formula  space group  case  functional  remark  result
calcium indium phosphide CaIn₂P₂  #194  -  r²SCAN with spin–orbit coupling  The undoped crystal's own electrons and holes change the coefficient by 10 μV/K or more up to 10¹⁸ per cm³ at 900 K, and the second set's often at heavier doping and lower temperature too. Those values hang on the gap, and on giving electrons and holes the same relaxation time. r2SCAN usually makes a gap too narrow. HSE06 gives these bands a gap of 1.12 eV  undoped thermopower S at 600 K with relaxation time inversely proportional to the DOS 396 μV/K; undoped thermopower S at 900 K with relaxation time inversely proportional to the DOS 324 μV/K
zinc gallium telluride ZnGa₂Te₄  #121  temp. 300 K  r²SCAN+rVV10  -  50% quantile of the κL-weighted phonon frequency distribution 38 cm⁻¹; 90% quantile of the κL-weighted phonon frequency distribution 72 cm⁻¹
NaNO2  Imm2  -  r2SCAN  -  maximum thickness-shear electromechanical coupling coefficient k² 6.5 %; maximum effective transverse piezoelectric coefficient e31,f 0.22 C/m2; energy-harvesting figure of merit FOM_max 1.4 GPa
strontium zinc arsenide SrZn₂As₂  #164  temp. 300 K  r2SCAN  -  frequency below which phonons contribute 50% of κL in 100 nm grains 62 cm⁻¹; frequency below which phonons contribute 90% of κL in 100 nm grains 135 cm⁻¹
AgZn2GaSe4  I-42m  -  r2SCAN  -  highest lattice vibrational frequency 268 cm⁻¹; maximum ωLO(Γ) 268 cm⁻¹; DOS-weighted average phonon frequency ωav 146 cm⁻¹; Debye characteristic temperature from the first moment of the phonon spectrum 280 K; largest gap in the vibrational density of states (VDOS) 13 cm⁻¹; ZPE 27.1 meV atom⁻¹
CaMgZnF6  P-31c  holes  r²SCAN with spin–orbit coupling  The holes are so heavy that they may hop rather than move in bands, which the calculation assumes  Seebeck coefficient α for a doping density of 1e+18/cm³ at 300 K 830 μV/K; Seebeck coefficient α for a doping density of 1e+19/cm³ at 300 K 632 μV/K; Seebeck coefficient α for a doping density of 1e+20/cm³ at 300 K 434 μV/K; Seebeck coefficient α for a doping density of 1e+21/cm³ at 300 K 238 μV/K
aluminum titanium niobium oxide AlTiNbO₆  #102  -  r2SCAN  -  average high-frequency dielectric constant ε∞ 5.57
SrCoGe2O6  C2/c  at 300 K  r²SCAN+U  -  single-grain lattice thermal conductivity κl (a axis, 100 nm grain) 3.4 W m⁻¹ K⁻¹; single-grain lattice thermal conductivity κl (b axis, 100 nm grain) 2.9 W m⁻¹ K⁻¹; intragranular κ_lat along the c axis (grain size 100 nm) 3.8 W m⁻¹ K⁻¹